Simulation summary

At the PBE0-D3(BJ)//ωB97X-D3(BJ) level, gaseous HfHCl2 (name: dichlorohydridohafnium) (remark: not checked against measurements) shows an IP_vert of 8.02 eV, an IE_ad of 7.55 eV, an EA_vert of 0.92 eV, an EA_adiab of 1.01 eV and a vertical detachment energy of the anion of 1.12 eV. According to CCSD(T)//ωB97X-D3(BJ), gaseous InH3(NH3) (name: amminetrihydridoindium) (remark: not checked against measurements) has an IP_vert of 9.66 eV, an adiabatic ionisation potential (AIP) for forming the cation as weakly bound fragments of 8.00 eV, an adiabatic electron affinity (anion is a weakly bound complex of fragments) of 0.04 eV and a VDE (fragmented anion, loosely held together) of 1.40 eV. According to ωB97M-V//ωB97X-D3(BJ), gaseous Ni(dmap) (name: (1-dimethylamino-2-propoxo)nickel) (remark: not checked against measurements) has an IP_vert of 6.60 eV, an IE_ad of 6.43 eV and an EA_vert of 0.07 eV. According to r2SCAN-D4//ωB97X-D3(BJ), gaseous B(OEt)3 (name: triethoxyborane (TEB)) (remark: not checked against measurements) has an IP_vert of 9.37 eV and an IE_ad of 9.23 eV. According to CCSD(T)//ωB97X-D3(BJ), gaseous MgO (name: magnesium monoxide) (remark: not checked against measurements) has an IP_vert of 7.65 eV, an IE_ad of 7.61 eV, an EA_adiab of 1.85 eV and a vertical detachment energy of the anion of 1.85 eV. At the B2GP-PLYP-D3(BJ)//ωB97X-D3(BJ) level, gaseous ZrH (name: zirconium monohydride) (remark: not checked against measurements; a ground state's spin is unsure) shows an IP_vert of 6.52 eV and an IE_ad of 6.51 eV. At the r2SCAN-D4//ωB97X-D3(BJ) level, gaseous WF(OH) (name: fluoro(hydroxo)tungsten) (remark: not checked against measurements; a ground state's spin is unsure) shows an IP_vert of 7.30 eV, an IE_ad of 7.24 eV, an EA_vert of 0.79 eV and an EA_adiab of 0.84 eV. According to ωB97M-V//ωB97X-D3(BJ), gaseous C2F2 (name: difluoroacetylene) has an IP_vert of 11.19 eV, an IE_ad of 10.87 eV and an EA_adiab of 0.56 eV. According to PBE0-D3(BJ)//ωB97X-D3(BJ), gaseous NEt3 (name: triethylamine) has an IP_vert of 7.79 eV and an IE_ad of 7.16 eV. According to ωB97M-V//ωB97X-D3(BJ), gaseous IrOF2 (name: difluorooxoiridium) (remark: not checked against measurements) has an IP_vert of 10.83 eV, an IE_ad of 10.53 eV, an EA_vert of 2.17 eV, an EA_adiab of 2.97 eV and a vertical detachment energy of the anion of 3.51 eV. At the PBE0-D3(BJ)//ωB97X-D3(BJ) level, gaseous Rh(C5Me5)(cod) (name: (1,5-cyclooctadiene)(pentamethylcyclopentadienyl)rhodium) (remark: not checked against measurements) shows an IP_vert of 6.31 eV and an IE_ad of 5.94 eV. According to r2SCAN-D4//ωB97X-D3(BJ), gaseous ZnMe (name: methylzinc) (remark: not checked against measurements) has an IP_vert of 7.52 eV, an IE_ad of 7.44 eV, an EA_vert of 0.66 eV, an EA_adiab of 0.73 eV and a vertical detachment energy of the anion of 0.77 eV.